B2 AlRu (Pm-3m), (001) in-plane biaxial strain of -1.2% by r2SCAN meta-GGA => DOS within ~0.2 eV of E<sub>F</sub> 0.738 states/eV per atom, mean Fermi velocity ⟨v<sub>F</sub>⟩ 5.877 10⁵ m/s, total energy per atom referenced to zero strain 4.650 meV/atom, mean in-plane stress (negative in compression) -4.477 GPa
tetragonal PbCuSrO<sub>4</sub> (I4mm) by DFT (PBEsol) => DOS within ~0.2 eV of E<sub>F</sub> 0.318 states/eV per atom
orthorhombic Sn<sub>2</sub>In<sub>2</sub>Ag (Fmm2), at p = 1 GPa by DFT (PBEsol) => DOS within ~0.2 eV of E<sub>F</sub> 0.457 states/eV per atom
trigonal ZrSi<sub>3</sub>C<sub>2</sub>Ge<sub>2</sub> (P3m1) by DFT (PBE) => DOS within ~0.2 eV of E<sub>F</sub> 0.332 states/eV per atom
rhombohedral TaHfC<sub>2</sub> (R-3m) by WC => DOS within ~0.2 eV of E<sub>F</sub> 0.278 states/eV per atom, mean Fermi velocity ⟨v<sub>F</sub>⟩ 7.407 10⁵ m/s
cubic BiPbAu<sub>4</sub> (F-43m) by DFT (PBEsol) => DOS within ~0.2 eV of E<sub>F</sub> 0.367 states/eV per atom
rhombohedral MoZr<sub>4</sub>C<sub>5</sub> (R-3m), +2.4% uniaxial strain parallel to [0001] by DFT (PBEsol) => DOS within ~0.2 eV of E<sub>F</sub> 0.237 states/eV per atom, total energy per atom referenced to zero strain 8.051 meV/atom, uniaxial stress (tension positive) 9.224 GPa
tetragonal NiW<sub>2</sub> (I4/mmm), same cell size and shape as W<sub>2</sub>Mo by DFT (PBEsol) => DOS within ~0.2 eV of E<sub>F</sub> 1.433 states/eV per atom, mean Fermi velocity ⟨v<sub>F</sub>⟩ 2.196 10⁵ m/s
hexagonal Ag<sub>3</sub>Mn<sub>2</sub>La (P6/mmm) by DFT (PBE) => DOS within ~0.2 eV of E<sub>F</sub> 0.863 states/eV per atom, near-E<sub>F</sub> spin polarization -45.70 %, highest spin moment of any atom 4.186 μB
orthorhombic Al<sub>3</sub>Ru<sub>2</sub>Ti<sub>3</sub> (Pmm2) by DFT (PBE) => DOS within ~0.2 eV of E<sub>F</sub> 0.811 states/eV per atom, near-E<sub>F</sub> spin polarization -2.93 %, highest spin moment of any atom 0.243 μB
cubic IrSrBa<sub>2</sub>O<sub>6</sub> (Fm-3m) by DFT-LDA (remark: not the ground state) => DOS within ~0.2 eV of E<sub>F</sub> 0.624 states/eV per atom, near-E<sub>F</sub> spin polarization 21.01 %, highest spin moment of any atom 0.890 μB
TaC (P-6m2), on the lattice of MoC by DFT (PBE) => DOS within ~0.2 eV of E<sub>F</sub> 0.699 states/eV per atom, mean Fermi velocity ⟨v<sub>F</sub>⟩ 4.224 10⁵ m/s
trigonal Si<sub>2</sub>CGe (P3m1), (10-10) in-plane biaxial strain of +2% by GFN1-xTB (tight binding) => DOS within ~0.2 eV of E<sub>F</sub> 0.063 states/eV per atom, total energy per atom referenced to zero strain 9.800 meV/atom, mean in-plane stress (negative in compression) 4.574 GPa
trigonal NiPtRh<sub>2</sub> (P3m1) by DFT-LDA => DOS within ~0.2 eV of E<sub>F</sub> 1.953 states/eV per atom, mean Fermi velocity ⟨v<sub>F</sub>⟩ 2.574 10⁵ m/s, near-E<sub>F</sub> spin polarization -5.36 %, highest spin moment of any atom 0.423 μB
ZnB₄Sn (Pmmm) by DFT (PBEsol) => DOS within ~0.2 eV of E<sub>F</sub> 0.224 states/eV per atom
tetragonal CdSnS<sub>2</sub> (P4mm), same cell size and shape as SnMgS<sub>2</sub> by DFT-LDA => DOS within ~0.2 eV of E<sub>F</sub> 0.116 states/eV per atom